r2SCAN on HSE06 geometries predicts that S on P's site next to a vacancy of P in zinc-blende InP (F-43m) (charge +1, spin 1/2, about C1 symmetry, nucleus: P with 4 In at 2.54 to 2.58 Å, 6.43 Å from the atom with the most spin) (remark: this charge is never the stable one; the isotropic part lacks core polarization) has an isotropic ³¹P hyperfine coupling constant of 138 MHz and a ³¹P anisotropic hyperfine coupling constant b (A∥ = a + 2b) of 16.4 MHz.
r2SCAN on HSE06 geometries predicts that silicon-site phosphorus paired with silicon-site vanadium in 4H-silicon carbide (P63mc, hexagonal) (4H polytype, charge +1, spin 1/2, on the quasi-cubic site of Si and the quasi-cubic site of Si, about C1 symmetry, nucleus: P with 4 C at 1.78 to 1.82 Å, part of the defect, 3.12 Å from the atom with the most spin) (remark: the isotropic part lacks core polarization) has an isotropic ³¹P hyperfine coupling constant of 106 MHz and a ³¹P anisotropic hyperfine coupling constant b (A∥ = a + 2b) of 5.85 MHz.
DD-PBE0 on HSE06 geometries gives the oxygen-vacancy pair (O_{P}–V_{Ga}) in gallium(III) phosphide (charge -1, spin 1/2, about C1 symmetry, nucleus: P with 3 Ga at 2.33 to 2.37 Å, with the most spin) (remark: the isotropic part lacks core polarization) an isotropic ³¹P hyperfine coupling constant of 454 MHz and a ³¹P anisotropic hyperfine coupling constant b (A∥ = a + 2b) of 121 MHz.